compound & symmetry & theory & computed band gap [eV] \\
\hline
Tl2SnP2O8 & P-3, No. 147 & r²SCAN & 4.18 \\
V2CeK3O8 & P-3m1, No. 164 & HSE & 2.57 \\
Cu5PdNi6 & Immm, No. 71 & r²SCAN & 0.00 \\
CdAgRb2Cl5 & Cmc21, No. 36 & r2SCAN+rVV10 & 2.68 \\
SnCdGeO5 & C2/c, No. 15 & r²SCAN & 2.37 \\
PtLaSb & F-43m, No. 216 & r2SCAN+rVV10 & 0.40 \\
InAsSe3 & C2/m, No. 12 & GW (G₀W₀@r2SCAN) & 1.20 \\
Am2Cs3Cl8 & P-1, No. 2 & HSE & 0.18 \\
PdF3 & R-3c, No. 167 & HSE & 0.00 \\
Sn5Fe2Hf4 & P2/m, No. 10 & HSE & 0.00 \\
Np2N3 & Ia-3, No. 206 & HSE & 0.00 \\
V3NaO6 & P-1, No. 2 & HSE & 1.58 \\